Computed values

crystal; symmetry; method; room-temperature resistivity [micro-ohm cm]; experiment
Sc4B4CO; R3m; r²SCAN; 27.3; -
TbBeGe; P63/mmc; r²SCAN; 20.4; -
LuCo2Si2; I4/mmm; PBEsol; 13.6; -
YCoGe2; Cmcm; r²SCAN; 21.0; -
Ag3Sn; Pm-3m; r²SCAN; 8.1; Ag3Sn (Cu3Ti type (oP8), Pmmn): resistivity 12.5 μΩ cm
LiHfCdB3; P-3m1; r²SCAN; 19.9; -
ZrGa2; Cmmm; r²SCAN; 20.5; -
SrCu8Au4Zn; I4/mcm; r²SCAN; 9.8; -
Pd2AgHg; I4/mmm; PBEsol; 2.2; -
K3LiTe; P-6m2; r²SCAN; 16.6; -
Hf3O; R-3c; r²SCAN; 48.0; -
ScHfN2; I41/amd; r²SCAN; 11.1; -
NiRuAl2; P4/mmm; PBEsol; 4.4; -
Hf3Be2C4; R-3m; r²SCAN; 15.0; -
Dy2Au2In; P4/mbm; r²SCAN; 49.2; -
Dy2Ni2Pb; P4/mbm; r²SCAN; 27.2; -